Computed values

Within PBE+D2, CuPt-ordered InAs<sub>0.5</sub>Sb<sub>0.5</sub> is found to have a V/N of 31.0 Å³ per atom.
CuBiBr<sub>2</sub>I<sub>2</sub> in P2/m (at 6 GPa) was studied in PBE+D3(BJ), where its maximum distance from I to its first-shell neighbors equals 2.989 Å and its volume change equals -15.98 %.
ordered Sn<sub>0.2</sub>Si<sub>0.8</sub>C in P3m1 was studied in GFN1-xTB (tight binding), where its computed direct band gap equals 2.479 eV.
Ba<sub>2</sub>TaSnO<sub>6</sub> in P4/mmm was studied in GGA-PBEsol, where its formation enthalpy equals -2.65 eV per atom.